Crystal & Space group & Theory & Result \\
\hline
AuTaO₃ & P2/m & r2SCAN+rVV10 & total magnetic moment per atom 0.00 Bohr magnetons per atom \\
BaPtSi₂P & I4mm & PBEsol & bulk modulus B 97 GPa \\
monoclinic copper germanium sulphide & Cc & r2SCAN's bands fitted to HSE06's (with spin-orbit coupling) & SOC-included HSE06 gap of the input bands 1.20 eV \\
LaNiGa₂ & Cmcm & r2SCAN & r2SCAN plasma frequency 3.95 eV; 300 K resistivity of 8-nm-wide square nanowires calculated with the r²SCAN functional 33.8 μΩ cm; r2SCAN electron-phonon resistivity at 77 K in the Ziman approximation 5.22 μΩ cm; Drude relaxation time at 300 K (r2SCAN) 10.9 fs; temperature coefficient of the phonon-limited resistivity at 300 K in r2SCAN 0.353 % per K; resistivity anisotropy ρ_max/ρ_min 1.61 \\
KZnCrO₄F & P1̄ & Boltzmann equation in r2SCAN & r2SCAN BTE coherent share of κ_lat at 300 K 26.43 %; lattice thermal conductivity anisotropy ratio κ_max/κ_min at 300 K (BTE, r2SCAN) 1.35; worst-direction phonon thermal conductivity k_ph at 300 K (Boltzmann transport, r2SCAN) 1.52 W/m·K; average phonon linewidth-to-frequency ratio at 300 K from the Boltzmann transport equation with r2SCAN 4.41 %; orientationally averaged κ_lat at 300 K from r2SCAN 1.73 W/m·K \\
HfIr₃H & R3m & r2SCAN & E_form -0.64 eV per atom \\
(0001)-oriented Ba₂SrC₆F₅ surface & P3m1 & r2SCAN & surface formation energy 0.15 J m-2 \\
NaWO2N & C2/c & HSE06 & calculated energy gap 4.09 eV \\